{"formula": "V2MoReS8", "case": "2D form, uniaxial strain εyy = +4.5%, y in-plane and ⊥ shortest lattice vector", "xc": "GGA-PBEsol", "computed band-gap energy [eV]": 0.0}
{"formula": "Li3Al2Sb2", "sg": "C2/m", "xc": "GGA-PBEsol", "computed band-gap energy [eV]": 0.0}
{"formula": "WSeTe", "case": "2D form, isotropic in-plane strain of +2.4%", "xc": "revPBE", "computed band-gap energy [eV]": 1.0}
{"formula": "ordered GeS0.5Se0.5", "case": "2D form", "xc": "rev-vdW-DF2", "computed band-gap energy [eV]": 1.2}
{"formula": "WMoGeSi3", "sg": "Pm", "case": "-1% isotropic strain within the (001) plane", "xc": "optB88-vdW", "computed band-gap energy [eV]": 0.0}
{"formula": "fluorite-type SiO2", "sg": "Fm-3m", "lab value": "SiO2 (quartz, P3121): band gap = 9.0 eV (approximate)", "xc": "HSEsol", "computed band-gap energy [eV]": 3.5}
{"formula": "ScAlBN3", "sg": "P-3m1", "xc": "LAK", "computed band-gap energy [eV]": 1.5}
{"formula": "ordered W0.375Mo0.625N", "sg": "P3m1", "xc": "optB88-vdW", "computed band-gap energy [eV]": 0.0}